trigonal MoMn8Ru3 (P3m1), 99Ru Mössbauer spectrum by DFT-r2SCAN → mean isomer shift δ with respect to metallic ruthenium -0.18 mm/s